DFT results

harmonic transition-state theory on rev-vdW-DF2 predicts that the reaction Mo(C6H6)(CO)3* → Mo(cyclo[CCHCHCHCHCH])(CO)3* + H* on Mo(110) precovered with 9.1 CO per nm² (1.75 nm² cell) (remark: this method missed its lab check on clean surfaces' barriers; the barrier may be too high, as the path starts above the reactants' lowest state; any barrier to entering the layer is left out; may be too fast, as any rise to the separated fragments isn't counted) has a decadic logarithm of the reactive sticking coefficient at 300 °C in the absence of blocking by the layer of 0.0.